Simulation summary

| Crystal | Symmetry | System | Functional | Remark | Result |
|---|---|---|---|---|---|
| α-Al2O3 | R-3c | Br on O's site, net spin 0 μB at charge +1 and 1 μB at charge 0 | HISS | one charge is never the lowest (negative U); one vibration describes it poorly; from an extrapolated curve; such values missed their lab check | Huang–Rhys factor in charge state 0, starting from the geometry of charge state +1 74 |
| monoclinic Ga₂O₃ | - | Te(O) defect, on O bonded to 3 Ga at 1.91 Å on average, magnetization 0 μB per cell at charge +4 and 1 μB per cell at charge +3 | r²SCAN | the same atoms are lower as another defect; a lower electronic state was found; one charge is never the lowest (negative U); one vibration describes it poorly; from an extrapolated curve; such values missed their lab check | Huang–Rhys factor in charge state +3, starting from the geometry of charge state +4 48 |